1. Ni5Ir in Amm2: r2SCAN meta-GGA average Bader volume of Ni 10.5 Å^3, average Bader volume of Ir 15.5 Å^3
2. Sc5Ni4Ge6 in Immm: r2SCAN meta-GGA free-carrier plasma energy without interband screening 2.01 eV, minimum Drude plasma frequency over polarization directions 1.44 eV, position of the lowest plasmon resonance 16.85 eV, solar absorptivity of the opaque material 49 %, T_vis of a 10 nm film 24 %, width of the energy range where the principal components of Re ε differ in sign 0.00 eV
3. Au6In2Ga in P-3m1: r2SCAN meta-GGA free-carrier plasma energy without interband screening 5.54 eV, minimum Drude plasma frequency over polarization directions 5.01 eV, position of the lowest plasmon resonance 10.41 eV, plasmonic FOM (−Re ε/Im ε) at 633 nm 0.86, solar absorptivity of the opaque material 33 %, T_vis of a 10 nm film 32 %
4. Rh3Cu2Sb in P-3m1: r2SCAN meta-GGA bulk modulus B0 201 GPa